## BaZn2Ge2 (space group I4/mmm), (103) surface
DFT (r2SCAN) results
specific surface energy: 0.61 J m⁻²

## CsNaZnTe2 (space group C2/c)
r2SCAN+rVV10 results
calculated Eg^dir: 2.41 eV

## SnInS3 (space group P-31m)
r2SCAN+rVV10 results
net spin moment: 0.00 μ_B/atom

## RhZr4Si (space group I422)
DFT-PBEsol results
resistivity ρ at 300 K: 97.4 μΩ·cm